Computed values

Crystal  Space group  Case  Method  Remark  Result
ZnTe  F-43m  H on Te's site, charge +1, H relaxed off the site, like an interstitial beside a vacancy, no free-carrier scattering, 1e20 defects/cm³  r2SCAN + T-matrix and Boltzmann transport  this method missed its lab check on dopants that give free carriers; the defect's scattering is probably a little low  decrease in the lattice contribution to the thermal conductivity at 300 K 60 %; additional thermal resistivity at 300 K 83 m K/kW
bare bixbyite Y2O3(111)  -  ligand transfer O* + BBr3 → O-BBr2* + Br*, which hands Br to a top Y atom (originally bonded to 5 O), 1.94 nm² cell  ωB97M-V//r2SCAN+rVV10  not checked against measurements; the ligand ends on another atom  product energy relative to the isolated reactants, at the most favourable site found -4.62 eV
Nb at the coincidence-site-lattice interface Ru(0001)/β-Si₃N₄(0001)  -  substituting at the Ru site of greatest compression, areal density one solute per 1.58 nm², 25:3 cell matching, rotation angle 30°, Si₃N₄ in-plane strains of 2.6% and 2.6%  DFT (r2SCAN)  not checked against measurements; an idealized interface, with no sites tried inside the Si3N4  segregation energy from substitutional solution in bulk ruthenium (negative when the solute is bound) -0.60 eV
interstitial H in amorphous In-Mg oxide (In:Mg = 5:1)  -  charge -1, with H bonded to In at 1.81 Å, Mg at 2.07 Å, and 2.48 Å from the nearest O  DFT (r2SCAN)  a learned potential made the glass; this method's wavenumbers just missed their lab check  top harmonic frequency among the H vibrations 1577 cm-1; H Bader charge -0.49 e
the reaction MoH2Cp2* → MoH2(Cp)* + (Cp)* on Mo(111)  -  -  harmonic transition-state theory on r2SCAN+rVV10//rev-vdW-DF2  the same calculation in rev-vdW-DF2 missed its lab check on barriers; an adsorbate's ring lies on the surface, and has nearly left its metal; the barrier may be far too high, as the path may not begin at the reactant's lowest pose; it probably has a faster way to split; no saddle, as the path falls straight to the products  log10(kf/s⁻¹) at 200 °C -1.1; log10(kf/s⁻¹) at 300 °C 1.5; log10(kf/s⁻¹) at 400 °C 3.3
orthorhombic tantalum(V) nitride  -  interstitial Pt (Ptᵢ)  G0W0@r2SCAN + r2SCAN relaxation energies  a lower state may be missing; spin-orbit coupling matters here, and is left out; less sure for a partly filled d or f shell; not converged with the cell's size; not checked against measurements  (2+/0) CTL above the VBM 1.27 eV
Ti(N(CH3)2)2Cl2 adsorbed on Al-terminated γ-TiAl(110) precovered with 5.8 C2H5 per nm²  -  lateral cell area: 1.37 nm²  RPBE//rev-vdW-DF2  the same calculation in rev-vdW-DF2 missed its lab check on clean surfaces; the surface itself rearranges; may include a further rebuilding of the surface; it binds differently on the clean surface  change in E_ads with respect to the pristine surface (positive = less strongly bound) 0.70 eV
Ge(100)-(2×1) with 0.5 ML OH and 0.5 ML H (one of each on every dimer, OH all on one side of the row)  -  band of the Si-O stretch of O bonded to Ge and Si (mixed with the Ge-O stretch of O bonded to Ge and Si; one mode per cell) at the reacting site after the step O-H* + SiMe3(NMe2) → O-SiMe3* + HNMe2, A_cell = 1.3 nm²  r2SCAN+rVV10  the product may have lower forms  participation of the named motion in the band 65 %
the reaction SiH3N(CH3)2* → N(CH3)2* + SiH3* on Co/Si-terminated CoSi(100) precovered with 1.3 iPr-amd per nm²  -  1.56 nm² cell, iPr-amd: N,N'-diisopropylacetamidinate  harmonic transition-state theory on r2SCAN+rVV10//rev-vdW-DF2  the same calculation in rev-vdW-DF2 missed its lab check on clean surfaces' barriers; it may split as it lands; the program warned about an electronic state; only an estimate, as no saddle converged; the slab's lower magnetic state isn't used; may be too fast, as any rise to the separated fragments isn't counted  log10(kf/s⁻¹) at 200 °C 1.0; log10(kf/s⁻¹) at 300 °C 3.1; log10(kf/s⁻¹) at 400 °C 4.6
Si-C bond cleavage in aqueous solution at the corner SiH-CH₂ site of the otherwise H-capped Si₄(CH₂)₆ cage (model cluster for SiC) by HF₂⁻  -  explicit solvation by 3 extra waters, 1 molar etchant, direct channel, not via an adduct  ωB97M-V/SMD//B3LYP-D4  this method missed its lab check  G(reactant complex) − G(separated reactants) at 25 °C 26.4 kJ mol⁻¹; transition-state Gibbs energy measured from the separated reactants, for formation of the Si-F bond, breaking of the Si-C bond and transfer of H, 25 °C 161.2 kJ mol⁻¹; Gibbs energy ΔG of the post-reactive complex relative to the reactants at infinite separation (25 °C) -52.7 kJ mol⁻¹
single Au impurity in carbon-doped silicon oxide (SiCOH) with 25% CH₂ bridging  -  lowest-energy site per supercell, averaged over supercells  HSE06 on r2SCAN geometries  not checked against measurements; the glass is a bond-switching model  (3+/1+) CTL above the VBM 0.20 eV; (1+/0) CTL above the VBM 2.85 eV; (0/1−) CTL above the VBM 3.02 eV
hydroxylated monoclinic ZrO₂(1̄11) slab carrying 4.5 bridging OH groups per square nanometer  -  band of the Hf-O stretch of O bonded to Hf and Zr (one mode per cell) at the reacting site before the step O-HfCl3* + H2O → O-HfCl2(OH)* + HCl (earlier: HfCl4 binds at O-H and loses Cl as HCl), A_cell = 1.3 nm²  r2SCAN+rVV10  -  average length of the bonds undergoing the stretching vibration 1.894 angstrom; Cartesian harmonic force constant k coupling the two atoms along their bond 22.6 eV/Å²
amorphous In-Ga-Zn oxide (In:Ga:Zn = 4:1:1)  -  O atom (bonded to 2 In and 1 Ga; 3.82 Å from the defect) at interstitial H (charge -1; as a hydroxyl; nearest metals Zn at 2.3 Å, In at 2.6 Å, In at 2.6 Å, Zn at 2.9 Å and In at 3.0 Å)  HSE06 on r2SCAN geometries  such values missed their lab check; a learned potential made the glass; it may ionize in a larger cell; metals trap two of the electrons, and in HSE06 such forms are almost never as stable as charge +1  oxygen-17 quadrupolar coupling C_Q 4.66 MHz
the reaction Ti(CH3)2Cp2* → Ti(CH3)Cp2* + CH3* on Si-terminated C54-TiSi2(111) precovered with 8.8 Cl per nm²  -  1.82 nm² cell  harmonic transition-state theory on r2SCAN+rVV10//rev-vdW-DF2  the same calculation in rev-vdW-DF2 missed its lab check on clean surfaces' barriers; the surface itself rearranges; the layer rearranges into a lower form than its reference; the barrier may be far too high, as the path may not begin at the reactant's lowest pose; counts from the reactant's rearranged layer; the top may be too high, as its layer is in a higher form than the reactant's; may include a further rebuilding of the surface; no saddle, and the path may rise further; may be too fast, as any rise to the separated fragments isn't counted  log10(kf/s⁻¹) at 200 °C 4.3; log10(kf/s⁻¹) at 300 °C 5.8; log10(kf/s⁻¹) at 400 °C 6.9
HBr/SnO₂(110) (rutile, 3.1 molecules nm⁻² adsorbed on the clean surface)  -  removal of one surface atom as SnBr4(g), A = 1.29 nm² per surface cell  r2SCAN+rVV10  not checked against measurements; an upper bound; sensitive to the slab's thickness  minimum removal energy over the sites sampled, any ligands coming from the surface 7.86 eV
hydroxylated α-Al2O3(1-102), with 4.1 terminal OH and 4.1 bridging OH per nm²  -  surface Al atom (bonded to 5 O, and to O of the adsorbate; 1.6 Å below the adsorbate-free surface's top heavy atom) beside intact adsorbed acetylacetone (enol), coverage 0.82 per nm²  r2SCAN+rVV10  at best metastable, as a reacted form is lower  shortest Al-O bond distance 1.79 angstrom; Al-O bond length (max) 2.00 angstrom; Al–O bond length to the adsorbate 1.86 angstrom